{"formula": "Mg₃PuN₄ (magnesium plutonium nitride)", "sg": "P2/c, No. 13", "xc": "r²SCAN", "formation energy [eV atom⁻¹]": -1.04}